{"formula": "AlBa2AsO6", "sg": "#225", "xc": "DFT-LDA", "remark": "doubtful: the gap is so narrow that the bands may be inverted", "electron effective mass m* [m_0]": 0.13}
{"formula": "Pt2FeSb", "sg": "#139", "xc": "DFT (PBEsol)", "density of states within about 0.2 eV of the Fermi energy [states/eV per atom]": 0.823, "mean Fermi velocity ⟨v_F⟩ [10⁵ m/s]": 2.824, "spin polarization around the Fermi energy [%]": -53.96, "Voigt–Reuss–Hill shear modulus [GPa]": 49.69, "Young's modulus (Voigt–Reuss–Hill average) [GPa]": 136.5, "elastic tensor component C11 [GPa]": 229.3}
{"formula": "GaBNAs", "sg": "#187", "case": "at 1 GPa", "xc": "PBE0", "calculated E_g [eV]": 1.03}
{"formula": "AlGaIn2Sb4", "sg": "#6", "xc": "PET-OMat-S (machine-learned potential)", "lowest Γ-point phonon frequency excluding acoustic modes (imaginary reported as negative) [cm⁻¹]": 27.78}
{"formula": "gamma′-GaNi3", "xc": "DFT-LDA", "mean atomic volume [Å³ per atom]": 10.7}
{"formula": "Hf2SbS", "sg": "#160", "xc": "BLYP", "density of states within about 0.2 eV of the Fermi energy [states/eV per atom]": 0.592, "mean Fermi velocity ⟨v_F⟩ [10⁵ m/s]": 4.934}
{"formula": "Sn2LaLiO6", "sg": "#146", "xc": "SevenNet-0+D3(BJ) (machine-learned potential)", "lowest Γ-point phonon frequency excluding acoustic modes (imaginary reported as negative) [cm⁻¹]": 95.57}
{"formula": "YLa2O3", "sg": "#164", "case": "under biaxial strain of +2.4% in the (0001) plane", "xc": "r2SCAN meta-GGA", "unit cell dimension a [angstrom]": 3.599, "lattice parameter c [angstrom]": 8.724, "ρ [g/cm^3]": 7.038, "mean nearest-neighbor separation [angstrom]": 2.460, "shortest O–X distance (X in the first shell) [angstrom]": 2.376, "longest O–X distance (X = first-shell neighbor) [angstrom]": 2.711}
{"formula": "Ca2SeH2", "sg": "#139", "xc": "HSE06 hybrid DFT", "remark": "without LO-TO splitting", "highest optical phonon frequency at Γ [cm⁻¹]": 1038}
{"formula": "Mo9TiTa2", "sg": "#71", "xc": "HSE12s", "mean atomic volume [Å³ per atom]": 15.7}
{"formula": "CuCd5Pd2", "sg": "#65", "xc": "DFT (PBEsol)", "mean atomic volume [Å³ per atom]": 17.0}
{"formula": "Hg4Mg2Se5S", "sg": "#8", "xc": "SOGGA", "mean atomic volume [Å³ per atom]": 27.0}